According to HSE06 on r2SCAN geometries, a Ga atom (bonded to 4 O; 3.17 Å from the defect) at an O vacancy holding two H (charge +2; as one H on metal and a hydroxyl; the missing O was bonded to 2 In and 1 Zn; nearest metals In at 2.1 Å, Zn at 2.1 Å, In at 2.2 Å, Ga at 2.9 Å and Zn at 3.4 Å) in amorphous InGaZnO$_{4}$ cooled from the melt at 3 K/ps (remark: such values missed their lab check; a learned potential made the glass) has a NQCC C_Q for Ga-71 of -19.7 MHz.